First-principles data

compound & symmetry & method & remark & E$_{f}$ [eV atom⁻¹] \\
\hline
ScZr7 & Immm & PET-OMAD-S (machine-learned potential) & - & -0.01 \\
Y4RhAl & F-43m & PET-OMat-S (machine-learned potential) & - & -0.51 \\
La8As2PNS3 & C2/m & PET-OMat-S (machine-learned potential) & - & -1.66 \\
monoclinic ordered Y$_{3}$Ta$_{0.5}$Nb$_{0.5}$O$_{7}$ & C2 & OFR2 & - & -3.52 \\
monoclinic Ag$_{2}$In$_{2}$GeO$_{6}$ & C2/m & mBEEF & doubtful: it includes the strain energy of another functional's geometry & -1.36 \\
rhombohedral Cs$_{5}$AuAs$_{2}$ (cesium gold arsenide) & R$\bar{3}$m & PET-OMAD-S (machine-learned potential) & - & -0.42 \\
AlIn2GaSe2S2 & Cm & SCAN+rVV10 & - & -0.69 \\
tetragonal gadolinium niobate & I4$_{1}$/amd & SevenNet-0 (machine-learned potential) & - & -3.02 \\
Zr4NiGa & P4/mcc & r²SCAN & - & -0.40 \\
trigonal CsNaPbF$_{6}$ (cesium sodium lead fluoride) & P312 & r2SCAN-L & doubtful: it includes the strain energy of another functional's geometry & -2.50 \\
tetragonal Nb-V-Pt compound NbV$_{4}$Pt$_{5}$ & P4/mmm & HSE06 & doubtful: it includes the strain energy of another functional's geometry & -0.67 \\
AsP5 & Cm & PET-MAD-S 1.6+D3(BJ) (machine-learned potential) & - & 0.04 \\
tetragonal Hf-Ti-Al compound HfTi$_{2}$Al$_{4}$ & I4/mmm & r²SCAN & - & -0.44 \\
monoclinic PtNiSi$_{2}$ (platinum nickel silicide) & P2$_{1}$/m & HSE06 & - & -0.67 \\
tetragonal Y-Pd-Al compound Y$_{3}$Pd$_{2}$Al & P4/mmm & WC & doubtful: it includes the strain energy of another functional's geometry & -0.74 \\
monoclinic Sr$_{4}$HfTi$_{3}$O$_{11}$ (strontium hafnium titanium oxide) & Pm & SevenNet-0 (machine-learned potential) & - & -3.11 \\
tetragonal Rh-Cu-Zn compound RhCu$_{4}$Zn$_{5}$ & P4/mmm & OFR2 & doubtful: it includes the strain energy of another functional's geometry & -0.16 \\
orthorhombic ordered Hg$_{0.5}$Zn$_{0.5}$S & Pmc2$_{1}$ & SevenNet-l3i5 (machine-learned potential) & - & -0.46 \\
monoclinic Ir-Rh-Co compound Ir$_{5}$RhCo$_{8}$ & C2 & PBEsol & - & 0.06 \\
GaSi3C3N & Pm & r²SCAN & - & -0.45 \\
monoclinic Ca-Ir-Ru-Au compound Ca$_{4}$Ir$_{4}$RuAu$_{3}$ & P2/m & r²SCAN & - & -0.47 \\
IrPt8 & I4/mmm & PET-MAD-S 1.6 (machine-learned potential) & - & 0.04 \\
orthorhombic Ta-V-W compound TaV$_{5}$W$_{6}$ & Immm & PBEsol & - & -0.06 \\
orthorhombic BaMgAl$_{2}$Si (barium magnesium aluminum silicide) & Imm2 & optB88-vdW & doubtful: it includes the strain energy of another functional's geometry & -0.32 \\